Simulation summary

[r²SCAN+rVV10//rev-vdW-DF2] SiH3N(CH3)2* on Mo(111) (remark: the same calculation in rev-vdW-DF2 missed its lab check on binding energies; some starts fell apart, so it may be short-lived): harmonic free energy of adsorption at 10 Pa (200 °C) = -1.25 eV, harmonic free energy of adsorption at 10 Pa (300 °C) = -0.96 eV, harmonic free energy of adsorption at 10 Pa (400 °C) = -0.69 eV
[rev-vdW-DF2] cyclo[CH(CH3)CH2CH2CH2CH2] adsorbed on Ir(211) (remark: this method missed its lab check on binding energies): harmonic free energy of adsorption at 10 Pa (200 °C) = 0.31 eV, harmonic free energy of adsorption at 10 Pa (300 °C) = 0.57 eV, harmonic free energy of adsorption at 10 Pa (400 °C) = 0.82 eV
[RPBE//rev-vdW-DF2] AlH3(N(CH3)3) adsorbed on Ru(0001) (remark: the same calculation in rev-vdW-DF2 missed its lab check on binding energies): harmonic free energy of adsorption at 10 Pa (200 °C) = -1.68 eV, harmonic free energy of adsorption at 10 Pa (300 °C) = -1.41 eV, harmonic free energy of adsorption at 10 Pa (400 °C) = -1.15 eV
[rev-vdW-DF2] adsorbed HF on Si-terminated tetragonal MoSi2(112) (remark: this method missed its lab check on binding energies): harmonic free energy of adsorption at 10 Pa (200 °C) = 0.67 eV, harmonic free energy of adsorption at 10 Pa (300 °C) = 0.85 eV, harmonic free energy of adsorption at 10 Pa (400 °C) = 1.04 eV
[r²SCAN+rVV10//rev-vdW-DF2] Al(CH3)2F* on Rh(111) (remark: the same calculation in rev-vdW-DF2 missed its lab check on binding energies; some starts fell apart, so it may be short-lived; the slab's lower magnetic state isn't used): harmonic free energy of adsorption at 10 Pa (200 °C) = -1.09 eV, harmonic free energy of adsorption at 10 Pa (300 °C) = -0.82 eV, harmonic free energy of adsorption at 10 Pa (400 °C) = -0.55 eV